{"formula": "ordered Cd0.75Hg0.25S", "sg": "P3m1", "case": "+2% uniaxial strain along [11-20]", "xc": "MACE-MPA-0+D3(BJ) (machine-learned potential)", "volume [Å³/atom]": 26}
{"formula": "MoMg2N2F", "sg": "P-6m2", "xc": "PBEsol", "volume [Å³/atom]": 11}